Computed values

crystal & space group & system & functional & remark & result \\
\hline
CdSnPAs & I2₁2₁2₁ & - & MACE-MPA-0 (machine-learned potential) & - & formation energy -0.11 eV per atom \\
BaB₂PbO₆ & R3̄ & - & HISS & - & calculated widest gap near the Fermi level 4.535 eV; calculated gap between filled and empty levels 4.535 eV \\
Sc₃Ga & Pm3̄m & Cᵢ⁰ defect, supercell size: 32 atoms, chemical potential limit: Sc-rich & PBEsol & - & formation energy -1.97 eV \\
TaNbMoMn(110) surface & P4mm & slab thickness = 11.0 Å & HISS & - & calculated band gap 0.00 eV \\
HgZnC4N4S4 & P1 & P substituting for S, 1 in 8 & r2SCAN & - & net spin moment of the cell 1 μB; largest spin moment on one atom 0.228 μB \\
Ga₂Al₂P₃As & Pm & V_Al⁰ defect (next to 2 As and 2 P), 32 atoms per supercell, pure elements as reference & PBEsol & - & formation energy 4.10 eV \\
KBaSb & P6₃/mmc & Ca_Ba defect, 1/12 substitution & PBEsol & - & substitution energy 0.34 eV \\
FeSi & Pm-3m & Mo substituting for Fe, 1 in 16 & r2SCAN & - & density of states within about 0.4 eV of the Fermi level 0.241 states/eV per atom \\
calcium hexafluorotitanate(001) surface & Fm3̄m & slab thickness = 16.5 Å & HSE06 & - & mean distance to the nearest neighbour 1.904 Å; distance between the film's outermost nuclei 16.19 Å; shortest distance between two atoms 1.763 Å \\
Y₃PSe₂(101̄0) surface & P3̄m1 & slab thickness = 13.8 Å & PBEsol & - & density of states within about 0.2 eV of the Fermi level 0.449 states/eV per atom \\
Ga₂Al₂BAs₅ & R3m & - & PBEsol & doubtful: the gap is so narrow that the bands may be crossed or inverted & calculated band gap 0.14 eV \\
Mg₄ZnS₃Se₂ & Cm & - & HSE06 & - & calculated band gap 3.59 eV \\
UMnO4 & Imma & neutral Mn-on-U antisite, 24-atom cell & HSE06 & - & calculated gap between filled and empty levels 0.000 eV; net spin moment of the cell 21 μB; largest spin moment on one atom 3.994 μB \\
In4Al7GeP12 & P1 & middle pair & SOGGA & doubtful: it includes the strain energy of another functional's geometry & interaction energy of the pair (negative for attraction) -0.202 eV \\
Sn₄PtS₉Se & Cm & atomically thin sheet, 2-layer-thick film & optB86b-vdW & doubtful & ionization energy 6.61 eV \\
ordered Ga₀.₃₇₅Al₀.₆₂₅As & Pm & V_Al⁰ defect (site 3 of 5), calculated in a cell of 32 atoms & LDA & doubtful & net spin moment of the cell 0.000 μB; largest spin moment on one atom 0.000 μB \\